Calculated properties

RuPtAl₄ in R-3m, #166, neutral Ru_{Al} (10-fold site), 24-atom cell by r2SCAN meta-GGA → density of states within about 0.4 eV of the Fermi level 0.531 states/eV per atom
Mo₂V₂S₃Te₅ in P3m1, #156, neutral Te_{S} (site 3 of 3), 36-atom cell by SOGGA → density of states within about 0.4 eV of the Fermi level 0.391 states/eV per atom, spin polarisation near the Fermi level -19.45 %, net spin moment of the cell 4.841 μB, largest spin moment on one atom 0.846 μB
potassium tetrafluorobromate in I4/mcm, #140, O_{F}, 1 in 16 by SCAN+rVV10 → calculated widest gap near the Fermi level 2.611 eV, calculated gap between filled and empty levels 1.169 eV
Mg₂Au₃Ag₂Hg₂ in Cm, #8 by r2SCAN meta-GGA → volume 18.3 Å³ per atom
RhSnS in P-1, #2, Se_{S}, 1 in 12 by GGA-PBEsol → calculated widest gap near the Fermi level 0.240 eV, calculated gap between filled and empty levels 0.240 eV
Ca₂Pt₄ZnSi₃ in P-4m2, #115 by r2SCAN meta-GGA → lattice constant a 4.200 Å, lattice constant c 9.988 Å
cubic Sc2O3 in Ia-3, H substituting for O, 1 in 24 by HSE06 hybrid DFT → lattice constant a 9.830 Å, mean distance from the doped site to its 4 nearest neighbours 2.178 Å, change in volume per atom 0.177 %
PH4Br in P4/nmm, neutral H vacancy, 48-atom cell by r2SCAN+D3(BJ) → mean outward shift of the defect site's first shell of neighbours -0.179 Å, largest shift of a host atom 0.585 Å
zinc silicate phase II, Ru_{Zn}, 1 in 16 by r2SCAN meta-GGA (remark: doubtful: two programs disagree under PBEsol) → largest spin moment on one atom 1.369 μB
Ba₂Sr₄MgIn in P4mm, #99 by r2SCAN meta-GGA → density of states within about 0.4 eV of the Fermi level 0.997 states/eV per atom
La₃CrAl₃Ge₂ in P-62m, #189, (10-10) surface, 6.2 Å film by r2SCAN+rVV10 (remark: doubtful: it includes the strain energy of another functional's geometry) → surface energy 1.27 J/m²
W₇Mo in R-3m, #166, neutral V_{W} (site 2 of 3), 32-atom cell, Mo-rich by HSE06 hybrid DFT (remark: doubtful: it includes the strain energy of another functional's geometry) → formation energy 4.14 eV
TaWSe₃Te in Imm2, #44, neutral V_{Se} (site 2 of 3), 24-atom cell, from the pure elements by HSE06 hybrid DFT (remark: doubtful: it includes the strain energy of another functional's geometry) → formation energy 3.60 eV
Co₂PtPdSi₂ in P4mm, #99, neutral Pd_{Si} (next to 4 Co, 4 Pd and 1 Pt), 24-atom cell, from the pure elements by r2SCAN meta-GGA (remark: doubtful: it includes the strain energy of another functional's geometry) → formation energy 2.45 eV
LaPdAg2In4 in R-3m by r2SCAN meta-GGA → volume 22.5 Å³ per atom
SiC in P3m1, Co substituting for Si (site 4 of 5), 1 in 20 by HSE03 → net spin moment of the cell 1 μB, largest spin moment on one atom 1.668 μB
lead diselenide in I4/mcm, #140, Mn_{Pb}, 1 in 8 by PBEsol+DMFT → largest lasting moment of a d shell in the paramagnet 4.843 μB, largest instantaneous moment of a d shell 4.860 μB
K2NiF4-type strontium orthotitanate, Ag_{Ti}, 1 in 5 by HSE06 hybrid DFT → calculated gap between filled and empty levels 1.754 eV, net spin moment of the cell 1 μB, largest spin moment on one atom 0.405 μB
MgZrCo in Cmcm, #63 by rVV10 (remark: doubtful: it includes the strain energy of another functional's geometry) → formation energy -0.20 eV per atom
SrRuNiSi2 in I-4m2, (100) surface, 6.0 Å film by HISS+SOC → calculated band gap 0.00 eV
Ba2AgZn3Sb4 in C222, Pb substituting for Sb (site 1 of 3), 1 in 12 by PBEsol+D3(BJ) → density of states within about 0.4 eV of the Fermi level 0.268 states/eV per atom
Sc₄InAlN₆ in P2/m, #10, neutral V_{Sc} (site 1 of 2), 24-atom cell, from the pure elements by GGA-PBEsol → formation energy 9.08 eV
HgZn₄SeTe₄ in Cm, #8, (0 1 0) surface, 6.4 Å film by HISS → calculated smallest direct gap 2.680 eV
Ca3Ta3WN8 in R-3m, C substituting for N (6-fold site), 1 in 16 by HSE06 hybrid DFT → substitution energy 1.96 eV